First-principles data

(11-20) trigonal Nb3V4Sn2 surface (space group P-3m1, no. 164), film thickness 4.5 Å / DFT (LDA) / theoretical band-gap energy: 0.00 eV
trigonal InGa2AlSe4 (space group P3m1, no. 156), substitutional Pb on the Al site (Pb_Al) (next to 1 In and 3 Se), 1-in-6 replacement / r2SCAN+rVV10 / theoretical widest DOS gap near the Fermi level E_F: 0.631 eV / theoretical HOMO-LUMO gap: 0.000 eV
NiAs-type IrSn, substitutional Zr on the Sn site (Zr_Sn), doped with 4.17% zirconium / DFT (LDA) / N(E) within ~0.4 eV of E_F: 0.446 states/eV per atom
(101) tetragonal BaSr2Fe2O6 surface (space group I4/mmm, no. 139), film thickness 7.6 Å / DFT-r2SCAN (remark: not the ground state) / surface energy γ: 0.76 J/m²
tetragonal Zr2Pd2Cu2GaAl (space group P-4m2, no. 115), neutral Pd on the Al site (Pd_Al), 32-atom host supercell / DFT-HSE06 / N(E) within ~0.4 eV of E_F: 0.374 states/eV per atom
(010) orthorhombic Cu2SiS2Se surface (space group Imm2, no. 44), film thickness 5.5 Å / DFT-PBEsol / electron affinity (EA): 4.20 eV
trigonal HfTaS2Se2 (space group P3m1, no. 156), neutral Se on the S site (Se_S) (next to 3 Ta), 24-atom simulation cell, with respect to the elemental phases / mBEEF (remark: doubtful: it includes the strain energy of another functional's geometry) / formation energy E_f: 0.41 eV
(110) cubic WRuGe2 surface (space group Fm-3m, no. 225), film thickness 4.3 Å / DFT-PBEsol / surface energy γ: 1.16 J/m²
monoclinic CdHgZn2Te3Se (space group Pm, no. 6) / PET-MAD-S 1.6 (machine-learned potential) / average volume per atom: 30.3 Å^3/atom
(100) tetragonal ordered Mg0.5Cd0.5S surface (space group P-4m2, no. 115), film thickness 6.1 Å / DFT-HSE06 / theoretical direct gap E_g,dir: 3.188 eV
orthorhombic Ti3AlO (space group Cmcm, no. 63) / DFT-PBEsol (remark: without LO-TO splitting) / highest-frequency Γ mode without LO–TO splitting: 544 cm^-1
monoclinic ScSb3Se4Te2 (space group Cm, no. 8), 2D sheet, N = 2 layers / r2SCAN+D3(BJ) (remark: doubtful) / ionization potential: 5.80 eV
V3C (space group Pnma), (010) surface, 16.4 Å film / DFT-HSE06 / WF: 3.96 eV
tetragonal Co8In (space group I4/mmm, no. 139) / DFT-r2SCAN / average volume per atom: 11.8 Å^3/atom
monoclinic Ti5V3C2N2 (space group Cm, no. 8), substitutional O on the C site (O_C) (next to 3 Ti and 3 V), 1-in-4 replacement / DFT-r2SCAN / lattice constant a: 6.938 Å / lattice parameter b: 6.834 Å / unit cell dimension c: 5.988 Å / doped-site bond distance d_avg, averaged over the 6 nearest neighbours: 2.045 Å / per-atom volume change ΔV/V_0: -0.664 %
(001) triclinic SrCa3Rh surface (space group P-1, no. 2), film thickness 7.0 Å / SCAN+rVV10 / WF: 2.71 eV